Compound & Space group & System & Functional & E$_f$ (unrelaxed) [eV] & Change in net magnetisation [μB] \\
\hline
ordered ZnSiAs$_{1.5}$P$_{0.5}$ & C2, no. 5 & neutral vacancy on the arsenic sublattice, 4c position, (x, y, z) = (0.25, 0.76, 0.26), arsenic-rich environment & DFT (r2SCAN) & 3.57 & 1 \\
TiP (titanium phosphide) & P6$_3$/mmc, no. 194 & neutral vacancy on the phosphorus sublattice, Wyckoff position 2c at (1/3, 2/3, 0.25), P-rich limit & DFT (r2SCAN) & 3.93 & 0.0 \\